Task: estimate the hybrid DFT (HSE06) result for a Mg<sub>Al</sub> center in theta-Al<sub>2</sub>O<sub>3</sub> (C2/m, monoclinic) (Al site in a shell of 6 O, mean radius 1.93 Å, charge states 0 and -1 with net moments of 1 μB and 0 μB respectively) (remark: from an extrapolated curve; such values missed their lab check).
Answer: reorganisation energy λ for q = 0, starting at the q = -1 equilibrium geometry 0.95 eV and Huang–Rhys S of the final charge state 0 after a vertical transition at the geometry of charge state -1 15

Q: What does DD-r2SCAN give for V<sub>C</sub>–O<sub>C</sub> in C (Fd-3m, cubic) (total spin moment of 1 μB in the +1 charge state and 2 μB in the 0 charge state) (remark: may be a broken-symmetry spin state; such values missed their lab check)?
A: The reorganisation energy λ for q = +1, starting at the q = 0 equilibrium geometry is 0.12 eV, the Huang–Rhys S of the final charge state +1 after a vertical transition at the geometry of charge state 0 is 1.3, the 1D effective phonon energy ħΩ, charge +1, +1/0 CCD is 88 meV, the reorganisation energy λ for q = 0, starting at the q = +1 equilibrium geometry is 0.11 eV, the Huang–Rhys S of the final charge state 0 after a vertical transition at the geometry of charge state +1 is 1.3 and the 1D effective phonon energy ħΩ, charge 0, +1/0 CCD is 84 meV.

Q: What does HISS give for a Cu<sub>Hf</sub> center in zircon-type HfSiO<sub>4</sub> (total spin moment of 2 μB in the -1 charge state and 1 μB in the -2 charge state) (remark: such values missed their lab check)?
A: The reorganisation energy λ for q = -1, starting at the q = -2 equilibrium geometry is 1.25 eV, the Huang–Rhys S of the final charge state -1 after a vertical transition at the geometry of charge state -2 is 29, the 1D effective phonon energy ħΩ, charge -1, -1/-2 CCD is 36 meV, the reorganisation energy λ for q = -2, starting at the q = -1 equilibrium geometry is 1.29 eV, the Huang–Rhys S of the final charge state -2 after a vertical transition at the geometry of charge state -1 is 52 and the 1D effective phonon energy ħΩ, charge -2, -1/-2 CCD is 20 meV.

Task: estimate the DD-r2SCAN result for N<sub>i</sub>–Sc<sub>Ga</sub> in wurtzite GaN (total spin moment of 1 μB in the 0 charge state and 0 μB in the -1 charge state) (remark: such values missed their lab check).
Answer: reorganisation energy λ for q = 0, starting at the q = -1 equilibrium geometry 1.02 eV, Huang–Rhys S of the final charge state 0 after a vertical transition at the geometry of charge state -1 36, 1D effective phonon energy ħΩ, charge 0, 0/-1 CCD 26 meV, reorganisation energy λ for q = -1, starting at the q = 0 equilibrium geometry 0.91 eV, Huang–Rhys S of the final charge state -1 after a vertical transition at the geometry of charge state 0 19 and 1D effective phonon energy ħΩ, charge -1, 0/-1 CCD 44 meV

Q: What does HISS give for C<sub>i</sub>–Ge<sub>Si</sub> in diamond cubic Si (total spin moment of 0 μB in the 0 charge state and 1 μB in the -1 charge state) (remark: such values missed their lab check)?
A: The reorganisation energy λ for q = 0, starting at the q = -1 equilibrium geometry is 0.19 eV, the Huang–Rhys S of the final charge state 0 after a vertical transition at the geometry of charge state -1 is 7.8, the 1D effective phonon energy ħΩ, charge 0, 0/-1 CCD is 24 meV, the reorganisation energy λ for q = -1, starting at the q = 0 equilibrium geometry is 0.07 eV, the Huang–Rhys S of the final charge state -1 after a vertical transition at the geometry of charge state 0 is 3.5 and the 1D effective phonon energy ħΩ, charge -1, 0/-1 CCD is 21 meV.

Q: What does DD-r2SCAN give for a H<sub>i</sub> center in Cu<sub>2</sub>O (Pn-3m, cubic) (total spin moment of 0 μB in the +1 charge state and 1 μB in the 0 charge state, with a metastable structure in the 0 charge state) (remark: from an extrapolated curve; such values missed their lab check)?
A: The reorganisation energy λ for q = 0, starting at the q = +1 equilibrium geometry is 0.76 eV.

Q: What does HISS give for Zr<sub>Si</sub>–Ge<sub>Si</sub> in alpha-quartz SiO<sub>2</sub> (P3<sub>2</sub>21, trigonal) (total spin moment of 0 μB in the 0 charge state and 1 μB in the -1 charge state) (remark: the same atoms are lower as another defect; the pair isn't bound at some charges; from an extrapolated curve; such values missed their lab check)?
A: The reorganisation energy λ for q = -1, starting at the q = 0 equilibrium geometry is 3.60 eV.

Q: What does DD-r2SCAN give for H<sub>i</sub>–S<sub>O</sub> in m-HfO<sub>2</sub> (O site in a shell of 3 Hf, mean radius 2.08 Å, charge states +1 and 0 with net moments of 0 μB and 1 μB respectively) (remark: one charge is never the lowest (negative U); such values missed their lab check)?
A: The reorganisation energy λ for q = +1, starting at the q = 0 equilibrium geometry is 1.08 eV, the Huang–Rhys S of the final charge state +1 after a vertical transition at the geometry of charge state 0 is 29, the 1D effective phonon energy ħΩ, charge +1, +1/0 CCD is 31 meV and the 1D effective phonon energy ħΩ, charge 0, +1/0 CCD is 28 meV.

Q: What does DD-r2SCAN give for interstitial H in ZnTe (F-43m) (net spin 0 μB at charge +1 and 1 μB at charge 0) (remark: one charge is never the lowest (negative U); such values missed their lab check)?
A: The reorganisation energy λ for q = +1, starting at the q = 0 equilibrium geometry is 0.73 eV, the Huang–Rhys S of the final charge state +1 after a vertical transition at the geometry of charge state 0 is 34, the 1D effective phonon energy ħΩ, charge +1, +1/0 CCD is 21 meV, the reorganisation energy λ for q = 0, starting at the q = +1 equilibrium geometry is 0.76 eV, the Huang–Rhys S of the final charge state 0 after a vertical transition at the geometry of charge state +1 is 36 and the 1D effective phonon energy ħΩ, charge 0, +1/0 CCD is 21 meV.

Task: estimate the DD-r2SCAN result for H<sub>i</sub>–As<sub>Si</sub> in 4H-SiC (Si(h) site, total magnetization 0 μ_B (q = +2) and 1 μ_B (q = +1), metastable structure at q = +1) (remark: one charge is never the lowest (negative U); the pair isn't bound at some charges; from an extrapolated curve; such values missed their lab check).
Answer: reorganisation energy λ for q = +1, starting at the q = +2 equilibrium geometry 1.49 eV

Task: estimate the HISS result for a Cl<sub>P</sub> center in zinc blende GaP (F-43m, cubic) (total spin moment of 0 μB in the +2 charge state and 1 μB in the +1 charge state) (remark: one charge is never the lowest (negative U); such values missed their lab check).
Answer: reorganisation energy λ for q = +2, starting at the q = +1 equilibrium geometry 0.06 eV, Huang–Rhys S of the final charge state +2 after a vertical transition at the geometry of charge state +1 1.9, 1D effective phonon energy ħΩ, charge +2, +2/+1 CCD 24 meV, reorganisation energy λ for q = +1, starting at the q = +2 equilibrium geometry 0.05 eV, Huang–Rhys S of the final charge state +1 after a vertical transition at the geometry of charge state +2 1.8 and 1D effective phonon energy ħΩ, charge +1, +2/+1 CCD 23 meV

Task: estimate the DD-r2SCAN result for an As<sub>Zn</sub> center in wurtzite ZnO (P6<sub>3</sub>mc, hexagonal) (total spin moment of 0 μB in the +3 charge state and 1 μB in the +2 charge state) (remark: one charge is never the lowest (negative U); such values missed their lab check).
Answer: reorganisation energy λ for q = +3, starting at the q = +2 equilibrium geometry 1.79 eV, Huang–Rhys S of the final charge state +3 after a vertical transition at the geometry of charge state +2 37, 1D effective phonon energy ħΩ, charge +3, +3/+2 CCD 47 meV, 1D effective phonon energy ħΩ, charge +2, +3/+2 CCD 34 meV and emission linewidth at 0 K for hole capture by the +2 charge state 0.67 eV

Task: estimate the DFT (r2SCAN) result for a Cr<sub>Ga</sub> center in CuAu-I ordered In<sub>0.5</sub>Ga<sub>0.5</sub>As (total spin moment of 3 μB in the 0 charge state and 4 μB in the -1 charge state) (remark: one charge would lose its carrier to a band; such values missed their lab check).
Answer: reorganisation energy λ for q = 0, starting at the q = -1 equilibrium geometry 0.13 eV, Huang–Rhys S of the final charge state 0 after a vertical transition at the geometry of charge state -1 11, 1D effective phonon energy ħΩ, charge 0, 0/-1 CCD 11 meV, reorganisation energy λ for q = -1, starting at the q = 0 equilibrium geometry 0.13 eV, Huang–Rhys S of the final charge state -1 after a vertical transition at the geometry of charge state 0 11 and 1D effective phonon energy ħΩ, charge -1, 0/-1 CCD 11 meV

Task: estimate the hybrid DFT (HSE06) result for H<sub>i</sub>–W<sub>Hf</sub> in ordered Hf<sub>0.5</sub>Zr<sub>0.5</sub>O<sub>2</sub> (Pc, monoclinic) (total spin moment of 1 μB in the -2 charge state and 0 μB in the -3 charge state, with a metastable structure in the -2 charge state) (remark: such values missed their lab check).
Answer: reorganisation energy λ for q = -2, starting at the q = -3 equilibrium geometry 0.94 eV, Huang–Rhys S of the final charge state -2 after a vertical transition at the geometry of charge state -3 28, 1D effective phonon energy ħΩ, charge -2, -2/-3 CCD 27 meV, reorganisation energy λ for q = -3, starting at the q = -2 equilibrium geometry 0.92 eV, Huang–Rhys S of the final charge state -3 after a vertical transition at the geometry of charge state -2 26 and 1D effective phonon energy ħΩ, charge -3, -2/-3 CCD 28 meV

Task: estimate the HISS result for a N<sub>i</sub> center in zinc blende GaAs (F-43m, cubic) (total spin moment of 0 μB in the +1 charge state and 1 μB in the 0 charge state, with a metastable structure in the +1 charge state) (remark: such values missed their lab check).
Answer: reorganisation energy λ for q = +1, starting at the q = 0 equilibrium geometry 0.12 eV, Huang–Rhys S of the final charge state +1 after a vertical transition at the geometry of charge state 0 4.9, 1D effective phonon energy ħΩ, charge +1, +1/0 CCD 23 meV, reorganisation energy λ for q = 0, starting at the q = +1 equilibrium geometry 0.14 eV, Huang–Rhys S of the final charge state 0 after a vertical transition at the geometry of charge state +1 5.2 and 1D effective phonon energy ħΩ, charge 0, +1/0 CCD 25 meV

Task: estimate the DFT (r2SCAN) result for a Zn<sub>Y</sub> center in cubic Y<sub>2</sub>O<sub>3</sub> (Ia-3, cubic) (Y site in a shell of 6 O, mean radius 2.28 Å, charge states -1 and -2 with net moments of 0 μB and 1 μB respectively) (remark: it has rearranged away from the named sites; one charge is never the lowest (negative U); one charge would lose its carrier to a band; such values missed their lab check).
Answer: reorganisation energy λ for q = -1, starting at the q = -2 equilibrium geometry 1.73 eV

Q: What does hybrid DFT (HSE06) give for K on Ga's site in beta-Ga2O3 (C2/m) (on the Ga site with 6 O neighbours at a mean 2.00 Å, net spin 1 μB at charge -1 and 0 μB at charge -2) (remark: one charge is never the lowest (negative U); such values missed their lab check)?
A: The reorganisation energy λ for q = -1, starting at the q = -2 equilibrium geometry is 1.00 eV, the Huang–Rhys S of the final charge state -1 after a vertical transition at the geometry of charge state -2 is 26, the 1D effective phonon energy ħΩ, charge -1, -1/-2 CCD is 32 meV, the reorganisation energy λ for q = -2, starting at the q = -1 equilibrium geometry is 1.30 eV, the Huang–Rhys S of the final charge state -2 after a vertical transition at the geometry of charge state -1 is 29 and the 1D effective phonon energy ħΩ, charge -2, -1/-2 CCD is 39 meV.

Task: estimate the HISS result for O<sub>N</sub>–B<sub>Si</sub> in beta-Si<sub>3</sub>N<sub>4</sub> (at the N site with 3 Si neighbors (average distance 1.74 Å), spin moment 1 μB in the -1 charge state and 0 μB in the -2 charge state, with the -1 charge state in a metastable structure) (remark: one charge is never the lowest (negative U); the pair isn't bound at some charges; such values missed their lab check).
Answer: reorganisation energy λ for q = -1, starting at the q = -2 equilibrium geometry 1.89 eV, Huang–Rhys S of the final charge state -1 after a vertical transition at the geometry of charge state -2 34, 1D effective phonon energy ħΩ, charge -1, -1/-2 CCD 52 meV, reorganisation energy λ for q = -2, starting at the q = -1 equilibrium geometry 1.84 eV, Huang–Rhys S of the final charge state -2 after a vertical transition at the geometry of charge state -1 27 and 1D effective phonon energy ħΩ, charge -2, -1/-2 CCD 64 meV

Task: estimate the DFT (r2SCAN) result for a Pt<sub>Al</sub> center in wurtzite AlN (total spin moment of 1 μB in the +2 charge state and 2 μB in the +1 charge state) (remark: such values missed their lab check).
Answer: reorganisation energy λ for q = +2, starting at the q = +1 equilibrium geometry 0.54 eV, Huang–Rhys S of the final charge state +2 after a vertical transition at the geometry of charge state +1 10, 1D effective phonon energy ħΩ, charge +2, +2/+1 CCD 40 meV, reorganisation energy λ for q = +1, starting at the q = +2 equilibrium geometry 0.60 eV, Huang–Rhys S of the final charge state +1 after a vertical transition at the geometry of charge state +2 11 and 1D effective phonon energy ħΩ, charge +1, +2/+1 CCD 43 meV

Q: What does DFT (r2SCAN) give for a Ti<sub>Si</sub> center in sinoite (Si<sub>2</sub>N<sub>2</sub>O) (total spin moment of 0 μB in the 0 charge state and 1 μB in the -1 charge state) (remark: such values missed their lab check)?
A: The reorganisation energy λ for q = 0, starting at the q = -1 equilibrium geometry is 0.91 eV, the Huang–Rhys S of the final charge state 0 after a vertical transition at the geometry of charge state -1 is 17, the 1D effective phonon energy ħΩ, charge 0, 0/-1 CCD is 46 meV, the reorganisation energy λ for q = -1, starting at the q = 0 equilibrium geometry is 0.89 eV, the Huang–Rhys S of the final charge state -1 after a vertical transition at the geometry of charge state 0 is 17 and the 1D effective phonon energy ħΩ, charge -1, 0/-1 CCD is 44 meV.

Q: What does hybrid DFT (HSE06) give for Tc on In's site in zinc-blende InP (F-43m) (net spin 1 μB at charge +1 and 0 μB at charge 0) (remark: such values missed their lab check)?
A: The reorganisation energy λ for q = +1, starting at the q = 0 equilibrium geometry is 0.10 eV, the Huang–Rhys S of the final charge state +1 after a vertical transition at the geometry of charge state 0 is 4.7, the 1D effective phonon energy ħΩ, charge +1, +1/0 CCD is 18 meV, the reorganisation energy λ for q = 0, starting at the q = +1 equilibrium geometry is 0.10 eV, the Huang–Rhys S of the final charge state 0 after a vertical transition at the geometry of charge state +1 is 4.6 and the 1D effective phonon energy ħΩ, charge 0, +1/0 CCD is 19 meV.

Q: What does HISS give for Y on Ge's site in rutile GeO2 (P42/mnm) (net spin 1 μB at charge 0 and 0 μB at charge -1) (remark: from an extrapolated curve; such values missed their lab check)?
A: The reorganisation energy λ for q = 0, starting at the q = -1 equilibrium geometry is 1.41 eV and the Huang–Rhys S of the final charge state 0 after a vertical transition at the geometry of charge state -1 is 39.

Task: estimate the DD-r2SCAN result for V<sub>O</sub>–Sn<sub>In</sub> in cubic In<sub>2</sub>O<sub>3</sub> (In site in a shell of 6 O, mean radius 2.19 Å, charge states +3 and +2 with net moments of 0 μB and 1 μB respectively) (remark: one charge is never the lowest (negative U); the pair isn't bound at some charges; from an extrapolated curve; such values missed their lab check).
Answer: reorganisation energy λ for q = +2, starting at the q = +3 equilibrium geometry 0.55 eV and Huang–Rhys S of the final charge state +2 after a vertical transition at the geometry of charge state +3 18

Q: What does DFT (r2SCAN) give for a V<sub>W</sub> center in 2H-WSe<sub>2</sub> (total spin moment of 2 μB in the -2 charge state and 1 μB in the -3 charge state) (remark: the spin is unsure; one charge would lose its carrier to a band; an unsure charge correction; such values missed their lab check)?
A: The reorganisation energy λ for q = -2, starting at the q = -3 equilibrium geometry is 0.07 eV, the Huang–Rhys S of the final charge state -2 after a vertical transition at the geometry of charge state -3 is 5.8, the 1D effective phonon energy ħΩ, charge -2, -2/-3 CCD is 11 meV, the reorganisation energy λ for q = -3, starting at the q = -2 equilibrium geometry is 0.06 eV, the Huang–Rhys S of the final charge state -3 after a vertical transition at the geometry of charge state -2 is 5.0 and the 1D effective phonon energy ħΩ, charge -3, -2/-3 CCD is 11 meV.

Q: What does HISS give for vanadium (V, which isn't a vacancy) on Ga's site in zinc-blende GaSb (F-43m) (net spin 2 μB at charge 0 and 3 μB at charge -1) (remark: such values missed their lab check)?
A: The reorganisation energy λ for q = 0, starting at the q = -1 equilibrium geometry is 0.13 eV, the Huang–Rhys S of the final charge state 0 after a vertical transition at the geometry of charge state -1 is 13, the 1D effective phonon energy ħΩ, charge 0, 0/-1 CCD is 10 meV, the reorganisation energy λ for q = -1, starting at the q = 0 equilibrium geometry is 0.13 eV, the Huang–Rhys S of the final charge state -1 after a vertical transition at the geometry of charge state 0 is 12 and the 1D effective phonon energy ħΩ, charge -1, 0/-1 CCD is 10 meV.

Q: What does DD-r2SCAN give for a V<sub>O</sub> center in romarchite (SnO) (total spin moment of 0 μB in the +2 charge state and 1 μB in the +1 charge state) (remark: one charge is never the lowest (negative U); such values missed their lab check)?
A: The reorganisation energy λ for q = +2, starting at the q = +1 equilibrium geometry is 0.65 eV, the Huang–Rhys S of the final charge state +2 after a vertical transition at the geometry of charge state +1 is 33, the 1D effective phonon energy ħΩ, charge +2, +2/+1 CCD is 16 meV and the 1D effective phonon energy ħΩ, charge +1, +2/+1 CCD is 17 meV.

Task: estimate the DD-r2SCAN result for a Sr<sub>Zr</sub> center in monoclinic ZrO<sub>2</sub> (total spin moment of 1 μB in the +1 charge state and 0 μB in the 0 charge state) (remark: the same atoms are lower as another defect; from an extrapolated curve; such values missed their lab check).
Answer: reorganisation energy λ for q = +1, starting at the q = 0 equilibrium geometry 1.30 eV and Huang–Rhys S of the final charge state +1 after a vertical transition at the geometry of charge state 0 36

Task: estimate the DFT (r2SCAN) result for a B<sub>i</sub> center in zinc blende BN (total spin moment of 1 μB in the 0 charge state and 0 μB in the -1 charge state) (remark: such values missed their lab check).
Answer: reorganisation energy λ for q = 0, starting at the q = -1 equilibrium geometry 0.50 eV, Huang–Rhys S of the final charge state 0 after a vertical transition at the geometry of charge state -1 3.6, 1D effective phonon energy ħΩ, charge 0, 0/-1 CCD 129 meV, reorganisation energy λ for q = -1, starting at the q = 0 equilibrium geometry 0.48 eV, Huang–Rhys S of the final charge state -1 after a vertical transition at the geometry of charge state 0 3.5 and 1D effective phonon energy ħΩ, charge -1, 0/-1 CCD 129 meV

Q: What does DD-r2SCAN give for a N<sub>S</sub> center in zinc blende ZnS (total spin moment of 0 μB in the +1 charge state and 1 μB in the 0 charge state) (remark: it has rearranged away from the named sites; from an extrapolated curve; such values missed their lab check)?
A: The reorganisation energy λ for q = +1, starting at the q = 0 equilibrium geometry is 0.90 eV.